DFT results

formula; symmetry; case; functional; remark; result
gaseous PtO3⁻; -; doublet, anion of: platinum trioxide; ωB97X-D3(BJ); -; "Hirshfeld charge on the Pt atom 0.47 e; least positive Hirshfeld charge on one O atom -0.52 e; most positive Hirshfeld charge on one O atom -0.42 e; Hirshfeld spin population on the Pt atom 0.39; lowest Hirshfeld spin population on one O atom 0.06; highest Hirshfeld spin population on one O atom 0.50"
CuAl; C2/m; copper-on-aluminum-site plus aluminum monovacancy pair, beta = 125°; r2SCAN; "not checked against measurements; its lowest form is Cu vacancy plus 2 × Cu on Al's site; a lower path may exist"; "migration volume (along a) 6.3 Å³; Vineyard attempt frequency (along a) 5.1 THz; magnitude of the saddle's imaginary frequency (along a) 3.0 THz"
Si(100)-(2×1)-H phase with all dimers doubly occupied as H–Si–Si–H; -; "band of the antisymmetric C-H stretch of CH2 bonded to two C (mixed with the antisymmetric C-H stretch of CH2 bonded to C and Si; one mode per cell) at the reacting site after the step Si-H* + Si(nPr)(OMe)3 → Si-Si(nPr)(OMe)2* + MeOH, lateral cell size 1.2 nm²"; r2SCAN+rVV10; the product may have lower forms; "harmonic wavenumber 3023 cm-1; anharmonic wavenumber (Morse estimate) 2892 cm-1; harmonic wavenumber with D in place of H 2236 cm-1"
a shorted capacitor of tetragonal (P4mm) PbTiO3 (001) between Cu(001) electrodes; -; 17 cation planes thick, ending in PbO, fcc Cu strained to fit the film, abrupt single-domain model; PBEsol with a finer k-mesh on r2SCAN+rVV10 geometries; "the same calculation in HSE06 missed its lab check; the electrode is strained by up to 8.7%; a band edge is near the Fermi level in r2SCAN+rVV10, so carriers may spill into the film"; "electron barrier (interface that the polarization points away from) 1.14 eV; electron barrier (interface that the polarization points toward) 0.06 eV; hole barrier (interface that the polarization points away from) 0.52 eV; hole barrier (interface that the polarization points toward) 1.59 eV"
third transition state in the aqueous cleavage of the B-N bond of B(OH)2-NHB(NH2)2 (a cluster model of boron nitride) by OH⁻; -; "3 further explicit waters, etchant at 1 mol/L, associative path; at this point: B-N breaks"; B3LYP-D4/C-PCM; -; "B-N distance (bond to the leaving group) 2.028 Å; magnitude of the imaginary frequency 262 cm-1"
gaseous InH2(hmds)⁺; -; doublet, cation of: (bis(trimethylsilyl)amido)dihydridoindium; ωB97X-D3(BJ); -; "Hirshfeld charge on the In atom 0.60 e; Hirshfeld charge on each lone H on the central In -0.09 e; Hirshfeld charge on the bis(trimethylsilyl)amido ligand 0.58 e; Hirshfeld spin population on the In atom 0.02; Hirshfeld spin population on each lone H on the central In 0.01; Hirshfeld spin population on the bis(trimethylsilyl)amido ligand 0.96"
amorphous SiO2 with 4.1 OH per nm²; -; reaction Ru(chd)(CO)3 → Ru(chd)(CO)2* + CO (Ru(chd)(CO)3 = tricarbonyl(1,3-cyclohexadiene)ruthenium), 1.45 nm² cell, gas at 10 Pa; transition-state theory on ωB97M-V//r2SCAN+rVV10; "not checked against measurements; one patch of a glass that a learned potential made; the slab has a lower form; with estimated vibrations"; "Arrhenius activation energy of desorption of the gaseous product (250 °C) 0.09 eV; log10 of the rate constant of desorption of the gaseous product in s⁻¹ (250 °C) 12.6"
La on Si's site in a stack of amorphous SiO2 between TiN(001) electrodes with 1.7 more O per nm²; -; 2.9 Å from the electrode's outer plane at interface 1, at a site bonded to 1 N + 3 O, 8.6×10¹³ per cm²; PBEsol; "one site in one model; the defect moves or rebonds away from this site; another form of the defect shifts it differently; only its sign was checked against measurements"; shift of the electron barrier (positive if the effective work function rises) -0.29 eV
clean Ru(0001); -; "reaction HfCp(NMe2)3 → C11H22HfN3* + H* (by C-H scission; HfCp(NMe2)3 = (cyclopentadienyl)tris(dimethylamido)hafnium) at a full inhibitor layer of isopropanol (bound by iPrOH → C3H7O* + ½ H2; 3.8 per nm²), 1.57 nm² slab cell, gas phase at 10 Pa"; transition-state theory on r2SCAN+rVV10; "not checked against measurements; the inhibitors move aside, over an unknown barrier; with estimated vibrations"; "Arrhenius activation energy of the reaction from the adsorbed state (250 °C) 0.78 eV; log10 of the prefactor of the reaction from the adsorbed state in s⁻¹ (250 °C) 8.4; log10 of the rate constant of the reaction from the adsorbed state in s⁻¹ (250 °C) 0.9; log10 of the reverse rate constant in s⁻¹ (250 °C) 6.1; log10 of the reaction probability per collision (250 °C) -12.9"
polar Pca2₁ phase of HfO2 with 12.5 cat.% Sc and compensating vacancies on 3.12% of O sites; -; (001) film, +2% biaxial strain, one Hf28Sc4O62 SQS; HSE06 on r2SCAN+rVV10 geometries; not checked against measurements; theoretical band gap (counting any defect levels) 5.46 eV
gas-phase reaction AlH(CH3)F → Al(CH2)F + H2; -; -; ωB97M(2)//PBE0-D3(BJ); "not checked against measurements; the program warned about an electronic state"; reaction enthalpy at 298 K 309.9 kJ/mol
CH2CH2CH2CHCH ring adsorbed on Ni(111); -; -; optB88-vdW//rev-vdW-DF2; the same calculation in rev-vdW-DF2 missed its lab check on binding energies; "harmonic free energy of adsorption at 10 Pa (200 °C) 0.18 eV; harmonic free energy of adsorption at 10 Pa (300 °C) 0.45 eV; harmonic free energy of adsorption at 10 Pa (400 °C) 0.72 eV"
hexagonal boron nitride; -; C atom occupying a B lattice site (C(B)); r2SCAN+rVV10 with HSE06 band edges; "such peaks were too low in GaN; this method missed its lab check on levels"; emission peak if radiative (hole capture at charge 0) 3.12 eV
an isolated pair of neutral S and Ga atoms; -; lowest electronic state found, relative to the separate atoms; scalar-relativistic r2SCAN; not checked against measurements; "interaction energy (0.5 Å apart) 971.3 eV; interaction energy (0.6 Å apart) 539.4 eV; interaction energy (0.7 Å apart) 301.5 eV; interaction energy (0.8 Å apart) 177.6 eV; interaction energy (0.9 Å apart) 110.1 eV; interaction energy (1 Å apart) 70.37 eV"
Pd2In3; P-3m1; averaged over orientations, single crystal with fully diffuse surfaces; r2SCAN with spin–orbit coupling + a Boltzmann size-effect model; "not checked against measurements; its bulk resistivity comes from a calculation that missed its lab check"; "square-wire resistivity at 295 K (5 nm wide) 40.0 μΩ cm; square-wire resistivity at 295 K (10 nm wide) 24.6 μΩ cm; square-wire resistivity at 295 K (20 nm wide) 16.7 μΩ cm; square-wire resistivity at 295 K (50 nm wide) 12.0 μΩ cm"
metal-ferroelectric-metal stack of (111)-oriented Pca2_1 HfO2 and Ir(111) electrodes at zero bias; -; 6 cation layers thick, fcc Ir strained to match the film, abrupt interfaces, single domain, polarization referenced to cubic fluorite; r2SCAN+rVV10; not checked against measurements; "lower principal strain of the electrode to fit the film (positive if tensile) -1.3 %; higher principal strain of the electrode to fit the film (positive if tensile) 1.3 %"